gas-phase ion-pair formation e⁻ + Sb(OEt)3 → Sb(OEt)2⁻ + OEt⁺ (rearranged) + e⁻ / ωB97M-V//ωB97X-D3(BJ) (remark: not checked against measurements) / thermochemical onset at 0 K: 8.22 eV
P42/nmc ZrO2 with 12.5 cation% Si layered plane by plane into adjacent cation planes normal to the polar phase's c-axis, variable-cell relaxation to zero stress, Zr28Si4O64 supercell / HSE06 (remark: the same calculation in r2SCAN+rVV10 missed its lab check; the tetragonal cell is distorted, and is tetragonal only on average) / average low-frequency dielectric constant at constant strain: 28.9 / lowest eigenvalue of the clamped static dielectric tensor: 19.1 / intermediate principal static dielectric constant (strain-clamped): 32.9 / highest principal static relative permittivity at constant strain: 34.7
gas-phase reaction YCp3(PH3) → YCp3 + PH3 / PBE0-D3(BJ) (remark: not checked against measurements) / ΔH_diss(298 K) of the bond: 52.5 kJ/mol / ΔrS(298 K, 1 bar): 145 J/(mol K)
otherwise H-covered Ge(001)-2×1, reaction Cl* + H* → HCl(g) (recombinative desorption) at the two atoms of one dimer (Ge-Cl and Sn-H), 2.56 nm² cell / HSE06-D3(BJ)//r²SCAN+rVV10 with a ωB97M-V cluster correction (remark: not checked against measurements) / reaction energy with products at infinite separation: 1.81 eV / ΔE(ads. products), pre-desorption reaction energy: 1.48 eV / energy of desorption of the gaseous product: 0.33 eV
Si(CF3)4(g) dissociating to Si(CF3)3(g) and CF3(g) / PBE0-D3(BJ)//ωB97X-D3(BJ) (remark: not checked against measurements) / bond dissociation energy (BDE) at 0 K: 3.31 eV
CH2CCH2* dissociation to CH2CCH* + H* on the IrAl(110) surface exposing both Al and Ir / harmonic transition-state theory on r²SCAN+rVV10//rev-vdW-DF2 (remark: the same calculation in rev-vdW-DF2 missed its lab check on barriers) / base-10 logarithm of the forward reaction rate constant in s⁻¹ at 200 °C: 9.6 / base-10 logarithm of the forward reaction rate constant in s⁻¹ at 300 °C: 10.2 / base-10 logarithm of the forward reaction rate constant in s⁻¹ at 400 °C: 10.6 / 300 °C reverse rate constant per site at unit coverages, log10(k/s⁻¹): 0.4 / common logarithm of the reaction probability per molecule striking the surface from the gas at 300 °C: 0.0
a-InGaZnO4 obtained at a quenching rate of 270 K ps⁻¹, O atom (bonded to 1 In, 1 Ga and 1 Zn; 3.24 Å from the defect) at interstitial H (charge -1; as H on metal; nearest metals Ga at 1.6 Å, Zn at 3.0 Å, In at 3.0 Å, Zn at 3.1 Å and Ga at 3.2 Å) / r2SCAN (remark: not checked against measurements; a learned potential made the glass; usually not the lowest form at this charge; includes a lasting rearrangement of the glass; without the cell's charged background, about 0.2 eV higher per unit of positive charge; with the core hole its sign may differ) / initial-state contribution to the O 1s binding energy shift from the average over O atoms in the defect-free film: 0.08 eV / change in the atom's initial-state O 1s binding energy on introducing the defect: 0.07 eV
H interstitial in amorphous In-Ga-Zn-O (In:Ga:Zn = 3:1:2), N = 168 atoms, sample 3, E_F − E_CBM = 0, with respect to ½H2 / DD-PBE0 (remark: a learned potential made the glass; not checked against measurements) / lowest defect formation energy over all sites, charge state +1: -0.94 eV / energy of formation at the most favourable site (charge -1, only the hydride included at -1): 0.43 eV / minimum formation energy across sites in the -1 charge state (O–H configuration with two electrons trapped nearby): 0.00 eV
gas-phase dissociation BCl2(NH3)⁻ (in loosely held pieces) → BCl(NH3)⁻ (as loosely held pieces) + Cl / ωB97M-V//ωB97X-D3(BJ) (remark: not checked against measurements) / 0 K dissociation energy: 4.94 eV
reaction Cu(P(CH3)3)(Cp)* + O* → Cu(cyclo[CCHCHCHCH])(P(CH3)3)* + OH* on Cu(111) / optB88-vdW//rev-vdW-DF2 (remark: the same calculation in rev-vdW-DF2 missed its lab check; a lower minimum lies just before the saddle) / activation energy relative to the separately adsorbed reactants: 0.35 eV
amorphous SiCN:H dielectric whose H atomic fraction is 21% (represented by Si46N32C26H28), reaction Si-H + H2O → Si-OH + H2 of one molecule with one Si-H bond, avg. over 3 typical bond sites / rev-vdW-DF2 on r²SCAN+rVV10 geometries (remark: barely checked against measurements; the glass is a bond-switching model; this glass's gap and easiest reactions may be those of defects; probably about 0.2 eV too low, to judge by coupled cluster on molecules; many such bonds gave no path) / reaction barrier measured from the free molecule and the empty glass: 1.46 eV / reaction barrier measured from the molecule's most stable state beside the bond: 1.77 eV
SnF4 (001) surface, reaction Sn* + 4 F* + 2 HCl(g) → Sn vacancy + SnF2Cl2(g) + 2 HF(g) at a top Sn atom (originally bonded to 6 F), A = 1.65 nm² per surface cell / ωB97M-V//r²SCAN+rVV10 (remark: r2SCAN+rVV10 missed its lab check on which materials etch) / energy of the overall reaction per atom removed: 3.45 eV